First-principles data

Pd_Si in WSi₂(112) (tetragonal phase, Si termination, depth 0.5 Å)
functional: rev-vdW-DF2
height of Pd above the clean surface's top atoms: -0.10 Å
displacement of Pd from the lattice site: 0.43 Å
distance from Pd to the nearest Si: 2.39 Å
distance from Pd to the nearest W: 2.80 Å
Bader charge of Pd: -0.62 e
largest displacement of a host atom: 0.34 Å

monoclinic HfO2 in P21/c, C on O's site next to Si on Hf's site, on the O site with 3 Hf neighbours at a mean 2.08 Å, net spin 1 μB at charge +3 and 0 μB at charge +2
functional: DD-r2SCAN
remark: it has rearranged away from the named sites; such values missed their lab check
emission width at 0 K (electron capture at charge +3): 0.57 eV

Fe_6 cluster supported on a WS₂ monolayer, lowest-lying isomer found, unreacted with the support
functional: HSE06+D3(BJ)//r2SCAN+rVV10
remark: the same calculation in r2SCAN+rVV10 missed its lab check
binding energy per atom against isolated adatoms (positive if bound): 1.15 eV
binding energy per atom against free atoms (positive if bound): 1.93 eV

amorphous In-Ga-Zn oxide (In:Ga:Zn = 1:3:6), O atom (bonded to 1 In, 2 Ga and 1 Zn at 1.90 to 2.18 Å), defect-free, quenched sample 5
functional: HSE06 on r2SCAN geometries
remark: such values missed their lab check; a learned potential made the glass
quadrupole coupling C_Q of ¹⁷O: -2.01 MHz

ZrSiO4 in I41/amd, P on Si's site, net spin 1 μB at charge -2 and 0 μB at charge -3, in a metastable form at charge -2
functional: DFT (r2SCAN)
remark: it has rearranged away from the named sites; one charge is never the lowest (negative U); such barriers missed their lab check, and real ones can be far lower
classical capture barrier from the configuration-coordinate curves (electron capture at charge -2): 0.04 eV
Marcus capture barrier (electron capture at charge -2): 0.02 eV
Marcus capture barrier (hole capture at charge -3): 1.39 eV

NiAl in Pm-3m, Be migration by the vacancy mechanism, on Ni's site, paired with a vacancy of Ni
functional: RPBE on r2SCAN geometries
remark: not checked against measurements
solute-vacancy binding energy (positive if they attract): 0.02 eV

entrance-channel complex of the gas-phase Ta(CH₃)Cl₂F₂ + HF → TaCl₂F₃ + CH₄ protolysis, total electron spin 0
functional: ωB97X-D3(BJ)
entropy at 298 K and 1 bar relative to the separated reactants: -141.6 J/(mol K)
total Hirshfeld charge on the first reactant's atoms: -0.11 e

α-quartz SiO₂ in No. 154, Sn–S defect pair (SnSi–SO), charge +3, spin 1/2, about C1 symmetry, nucleus: Sn with 3 O at 1.91 to 2.24 Å and 1 Si at 2.62 Å, part of the defect, 3.54 Å from the atom with the most spin
functional: hybrid DFT (HSE06)
net spin on the atom (in its Voronoi cell): 0.001 electrons
net p spin on the atom (in its PAW sphere): 0.001 electrons
net d spin on the atom (in its PAW sphere): 0.001 electrons

non-crystalline In-Zn oxide of metal composition In:Zn = 1:1, O atom (bonded to 2 In and 2 Zn at 1.97 to 2.24 Å), no defects, quench #7
functional: DFT (r2SCAN)
remark: such values missed their lab check; a learned potential made the glass
quadrupole coupling C_Q of ¹⁷O: -2.13 MHz
field-gradient asymmetry η: 0.70

gas-phase reaction of IrCl₃ with CH₃CH₂I giving the oxidative-addition product Ir(C₂H₅)Cl₃I
functional: ωB97X-D3(BJ)
remark: the path may end in a higher isomer of the product
C-I distance (broken bond, in the product): 4.17 Å
C-I Mayer bond order (broken bond, in the product): 0.03
Ir-C distance (new bond in the product): 2.03 Å
Ir-C Mayer bond order (new bond in the product): 0.87
Ir-I distance (new bond in the product): 2.56 Å
Ir-I Mayer bond order (new bond in the product): 0.96

gas-phase protolysis Ir(EtCp)(CO)2 + HCOOH → Ir(HCOO)(CO)2 + EtCpH, EtCpH: 1-ethylcyclopentadiene
functional: transition-state theory with Eckart tunneling on PW6B95-D3(BJ)//ωB97X-D3(BJ)
remark: the same calculation in ωB97M-V missed its lab check on rates; part of the path wasn't followed, so the barrier may be higher
log10 of the rate constant in cm³ molecule⁻¹ s⁻¹ (100 °C, high-pressure limit): -28.8
log10 of the rate constant in cm³ molecule⁻¹ s⁻¹ (200 °C, high-pressure limit): -26.0
log10 of the rate constant in cm³ molecule⁻¹ s⁻¹ (300 °C, high-pressure limit): -24.1
log10 of the rate constant in cm³ molecule⁻¹ s⁻¹ (400 °C, high-pressure limit): -22.8

Al solute diffusion along the fcc-Cu Σ7 (321)/[1̄11] symmetric tilt GB
functional: DFT (r2SCAN)
remark: this method missed its lab check
activation energy including any defect formation (along [-111]): 1.11 eV
activation energy including any defect formation (along [1-45]): 1.11 eV
activation energy in the easiest direction minus the bulk's: -0.77 eV
activation energy in the easiest direction minus the bulk's, plus the segregation energy: -0.90 eV

monoclinic ZrO2 in P21/c, interstitial C, net spin 1 μB at charge -3 and 0 μB at charge -4, in a metastable form at charge -4
functional: hybrid DFT (HSE06)
remark: one charge is never the lowest (negative U); the same atoms are lower as another defect; such barriers missed their lab check, and real ones can be far lower
classical capture barrier from the configuration-coordinate curves (electron capture at charge -3): 0.01 eV
Marcus capture barrier (electron capture at charge -3): 0.02 eV

diamond cubic Si in Fd-3m, S on Si's site next to interstitial C, charge +1, Cs symmetry, local vibrational mode: the highest of 2
functional: RPBE at r2SCAN's lattice
harmonic wavenumber (64-site cell, one k-point): 845 cm-1

anatase-type TiO₂ doped with 1 Ti-site In and 1 O-site Cl per 16 formula units, minimum-energy configuration among those sampled, fully optimized, Pm symmetry, axes as in undistorted anatase, ordered a ≤ b
functional: DFT (PBEsol)
remark: the same calculation in r2SCAN+rVV10 missed its lab check; the cell is polar, so this may be a frozen ferroelectric's response
soft-mode frequency along a: 249 cm-1
soft-mode frequency along b: 47 cm-1
soft-mode frequency along c: 302 cm-1
soft-mode share of the ionic permittivity along a: 0.24
soft-mode share of the ionic permittivity along b: 0.26
soft-mode share of the ionic permittivity along c: 0.28

Ce_Ga-substituted α-Ga₂O₃ (R-3c) at an Ce fraction of 1.56% on the Ga site, 6.5×10²⁰ cm⁻³, periodic charge-neutral doping, pristine r2SCAN lattice constants, SOC not included
functional: DFT (r2SCAN)
remark: not checked against measurements; dopant states pin the Fermi level, so the carrier count is an estimate
mean energy of the lowest minority-spin Ce f level in the conduction band (above the valence band edge): 5.81 eV
bottom of the lowest minority-spin Ce f level in the conduction band (above the valence band edge): 5.72 eV
top of the lowest minority-spin Ce f level in the conduction band (above the valence band edge): 5.96 eV
filling of the lowest minority-spin Ce f level in the conduction band: 0.0 %
share on Ce of the lowest minority-spin Ce f level in the conduction band: 88 %

AlTi₂N in No. 194, vacancy-mediated Fe diffusion, Al-site substitutional–vacancy pair, vacancy also on the Al site
functional: PBEsol on r2SCAN geometries
remark: the same calculation in r2SCAN missed its lab check
activation energy of diffusion at a fixed vacancy concentration: 0.87 eV

diffusion of tin atoms along the Σ9 coincidence-site-lattice symmetric tilt boundary (221)[11̄0] in fcc rhodium
functional: DFT (PBEsol)
remark: the same calculation in r2SCAN missed its lab check
migration barrier of the pair of substitutional Sn and a vacancy on Rh sites (along [1-10]): 1.69 eV
migration barrier of the pair of substitutional Sn and a vacancy on Rh sites (along [11-4]): 2.03 eV
migration barrier of the Sn interstitial or interstitialcy (along [1-10]): 1.00 eV
migration barrier of the Sn interstitial or interstitialcy (along [11-4]): 1.51 eV

zincblende GaAs in No. 216, H–Ga defect pair (Hᵢ–Ga_As), charge 0, spin 1/2, about Cs symmetry, nucleus: Ga with 3 As at 2.43 to 2.45 Å, 1 Ga at 2.57 Å and 1 H at 2.74 Å, 2.57 Å from the atom with the most spin
functional: DD-PBE0 on HSE06 geometries
net spin on the atom (in its Voronoi cell): 0.181 electrons

uncovered (111) face of In₂O₃ in its bixbyite form, surface In atom (bonded to 6 O; 1.0 Å below the adsorbate-free surface's top heavy atom) beside reacted WF6 (split into F5W (on In and O) and F (on In)), coverage 0.56 × 10¹⁴ cm⁻²
functional: r2SCAN on r2SCAN+rVV10 geometries
remark: other products may be lower
Bader charge of In (ground state): 1.96 e
Bader charge of In (with the core hole, counting its charge): 2.41 e

hexagonal GaN, Mg–Mg defect pair (MgGa–MgGa), lowest-energy configuration for each charge state
functional: HSEsol
remark: the pair may not be bound; not checked against measurements
transition level above valence band (-1/-2): 0.87 eV
pressure coefficient of the transition level's height above the valence band (-1/-2): 0 meV/GPa
pressure coefficient of the transition level's depth below the conduction band (-1/-2): 37 meV/GPa

β-Si₃N₄(0001) (NH₂: 6.0 nm⁻², NH: 6.0 nm⁻²), band of the rock of NH2 bonded to Si (2 modes per cell) at the reacting site after the step N-H* + Si(nPr)Cl3 → N-Si(nPr)Cl2* + HCl, simulation cell of 1.5 nm²
functional: rev-vdW-DF2
remark: such values missed their lab check in r2SCAN+rVV10; the product may have lower forms
harmonic wavenumber (intensity-weighted mean): 871 cm-1

Cl_1 on clean TiC(100)
functional: RPBE
remark: the same calculation in r2SCAN+rVV10 missed its lab check on barriers
hopping diffusion barrier in the easiest direction: 0.283 eV

wurtzite AlN, Zr–O defect pair (ZrAl–ON), charge -1, spin 1/2, about Cs symmetry, nucleus: O with 3 Al at 1.78 to 1.96 Å and 1 Zr at 2.11 Å, part of the defect, 2.11 Å from the atom with the most spin
functional: DD-PBE0 on HSE06 geometries
isotropic ¹⁷O hyperfine coupling a: 5.62 MHz
axial ¹⁷O hyperfine coupling b (A∥ = a + 2b): -1.67 MHz
net spin on the atom (in its Voronoi cell): 0.009 electrons